{"formula": "In₂Ni₆SbSn", "sg": "P6̄m2", "xc": "r²SCAN", "electronic density of states near the Fermi level (within about 0.2 eV) [states/eV per atom]": 0.576}
{"formula": "AlCu₆Zn₅", "sg": "Cmmm", "case": "(010) facet, d_slab = 18.9 Å", "xc": "GGA-PBEsol", "electronic density of states near the Fermi level (within about 0.2 eV) [states/eV per atom]": 0.272}
{"formula": "MnRhZr₂", "sg": "P4/mmm", "case": "(110) facet, d_slab = 4.5 Å", "xc": "HISS", "remark": "doubtful: a missing or small moment may come from starting with too little spin, or none", "electronic density of states near the Fermi level (within about 0.2 eV) [states/eV per atom]": 0.585}
{"formula": "EuVO4", "case": "(001) film, about 11 Å thick, with S for the outermost O", "xc": "HSE", "remark": "doubtful: the run may have ended in a false, metastable or unconverged electronic or spin state", "electronic density of states near the Fermi level (within about 0.2 eV) [states/eV per atom]": 0.319, "spin polarization near the Fermi level [%]": 88.02, "largest single-site spin moment (m_max) [Bohr magnetons]": 6.485}
{"formula": "MgCu2In", "sg": "P63/mmc", "xc": "HSE", "electronic density of states near the Fermi level (within about 0.2 eV) [states/eV per atom]": 0.252}
{"formula": "Ca2YGa6", "sg": "P6/mmm", "xc": "r²SCAN", "remark": "doubtful", "electronic density of states near the Fermi level (within about 0.2 eV) [states/eV per atom]": 0.392}
{"formula": "hcp Sn", "xc": "WC", "electronic density of states near the Fermi level (within about 0.2 eV) [states/eV per atom]": 0.523, "mean magnitude of the group velocity on the Fermi surface [10⁵ m/s]": 12.11}
{"formula": "MoO₂", "case": "(110) surface slab, around 10 angstroms thick, outermost oxygen swapped out for sulfur", "xc": "HSE", "electronic density of states near the Fermi level (within about 0.2 eV) [states/eV per atom]": 0.303}
{"formula": "Ag4Cu3", "sg": "I4/mmm", "xc": "GGA-PBEsol", "electronic density of states near the Fermi level (within about 0.2 eV) [states/eV per atom]": 0.281}
{"formula": "ordered Hf₀.₅Ti₀.₅N", "sg": "P6₃/mmc", "xc": "r²SCAN+SOC", "electronic density of states near the Fermi level (within about 0.2 eV) [states/eV per atom]": 0.057}
{"formula": "Ag₆Pt₅", "sg": "C2/m", "case": "(100) facet, d_slab = 9.1 Å", "xc": "HSE12", "electronic density of states near the Fermi level (within about 0.2 eV) [states/eV per atom]": 0.327}
{"formula": "AgPdSr₂", "sg": "P2₁/m", "case": "(010) facet, d_slab = 9.2 Å", "xc": "r²SCAN+SOC", "electronic density of states near the Fermi level (within about 0.2 eV) [states/eV per atom]": 0.572}
{"formula": "BaFeSi₃", "sg": "I4mm", "case": "(100) facet, d_slab = 10.6 Å", "xc": "HISS", "electronic density of states near the Fermi level (within about 0.2 eV) [states/eV per atom]": 0.158, "spin polarization near the Fermi level [%]": 12.28, "largest single-site spin moment (m_max) [Bohr magnetons]": 2.802}
{"formula": "RhCu5Al6", "sg": "Cmmm", "case": "(010) surface, 6.3 Å film", "xc": "HSE", "remark": "doubtful", "electronic density of states near the Fermi level (within about 0.2 eV) [states/eV per atom]": 0.227}
{"formula": "Sr₄Te₅Y", "sg": "I4/m", "case": "(110) facet, d_slab = 21.7 Å", "xc": "r²SCAN", "electronic density of states near the Fermi level (within about 0.2 eV) [states/eV per atom]": 0.329}
{"formula": "Ga₃Mg₄Pt₂", "case": "(100) surface slab, ≈14-Å-thick layer with the outermost Mg substituted by Li, indices in the ordered crystal's lattice basis", "xc": "rVV10", "electronic density of states near the Fermi level (within about 0.2 eV) [states/eV per atom]": 0.393}
{"formula": "Ag₄CuS₂", "sg": "R3̄m", "xc": "vdW-DF3-opt2", "electronic density of states near the Fermi level (within about 0.2 eV) [states/eV per atom]": 0.343}
{"formula": "CeCoC2", "sg": "Cc", "xc": "GGA-PBEsol", "electronic density of states near the Fermi level (within about 0.2 eV) [states/eV per atom]": 1.567}
{"formula": "AuIn₄IrSr₂", "sg": "Amm2", "case": "(010) facet, d_slab = 9.0 Å", "xc": "HSE", "electronic density of states near the Fermi level (within about 0.2 eV) [states/eV per atom]": 0.439}
{"formula": "Ag₃Hf", "sg": "P4/nmm", "case": "(100) facet, d_slab = 4.8 Å", "xc": "HSE", "electronic density of states near the Fermi level (within about 0.2 eV) [states/eV per atom]": 0.504}
{"formula": "N₂SbU₂", "sg": "I4/mmm", "xc": "HSE", "electronic density of states near the Fermi level (within about 0.2 eV) [states/eV per atom]": 0.424, "spin polarization near the Fermi level [%]": 83.40, "largest single-site spin moment (m_max) [Bohr magnetons]": 1.303}
{"formula": "Al₃CoNi₃Pt", "sg": "P4mm", "case": "(110) facet, d_slab = 4.0 Å", "xc": "GGA-PBEsol", "electronic density of states near the Fermi level (within about 0.2 eV) [states/eV per atom]": 0.846}
{"formula": "C₂RuU₂", "sg": "I4/mmm", "case": "(001) facet, d_slab = 6.2 Å", "xc": "GGA-PBEsol", "electronic density of states near the Fermi level (within about 0.2 eV) [states/eV per atom]": 1.293, "spin polarization near the Fermi level [%]": 60.00, "largest single-site spin moment (m_max) [Bohr magnetons]": 0.804}
{"formula": "Li₂N₂U", "sg": "P3̄m1", "xc": "DFT-LDA", "electronic density of states near the Fermi level (within about 0.2 eV) [states/eV per atom]": 0.940, "spin polarization near the Fermi level [%]": 37.48, "largest single-site spin moment (m_max) [Bohr magnetons]": 1.041}
{"formula": "CaMnSb₂", "sg": "P4/nmm", "case": "(101) facet, d_slab = 4.0 Å", "xc": "TM", "remark": "not the ground state", "electronic density of states near the Fermi level (within about 0.2 eV) [states/eV per atom]": 0.382, "largest single-site spin moment (m_max) [Bohr magnetons]": 3.417}
{"formula": "MgY3Ir3Zn2", "sg": "Amm2", "xc": "HSE12s", "electronic density of states near the Fermi level (within about 0.2 eV) [states/eV per atom]": 0.414}
{"formula": "SiTi₅", "sg": "R32", "case": "(101̄0) facet, d_slab = 7.2 Å", "xc": "BEEF-vdW", "electronic density of states near the Fermi level (within about 0.2 eV) [states/eV per atom]": 1.413}
{"formula": "InPtZn", "case": "(110) surface slab, around 11 angstroms thick, outermost indium swapped out for gallium", "xc": "HSE", "remark": "doubtful", "electronic density of states near the Fermi level (within about 0.2 eV) [states/eV per atom]": 0.389}
{"formula": "Nb₅Ni", "sg": "Cmmm", "case": "(100) facet, d_slab = 9.1 Å", "xc": "r²SCAN+rVV10", "electronic density of states near the Fermi level (within about 0.2 eV) [states/eV per atom]": 1.141}
{"formula": "ScPd2Sn", "sg": "P63/mmc", "case": "(10-10) surface, 11.6 Å film", "xc": "HSE", "remark": "doubtful", "electronic density of states near the Fermi level (within about 0.2 eV) [states/eV per atom]": 0.379}
{"formula": "Ca₄LaSr₂", "sg": "P3m1", "case": "(112̄0) facet, d_slab = 9.7 Å", "xc": "GGA-PBEsol", "electronic density of states near the Fermi level (within about 0.2 eV) [states/eV per atom]": 1.532}
{"formula": "SiTaTi", "sg": "P4/nmm", "case": "(101) facet, d_slab = 9.6 Å", "xc": "DFT-LDA", "electronic density of states near the Fermi level (within about 0.2 eV) [states/eV per atom]": 0.982}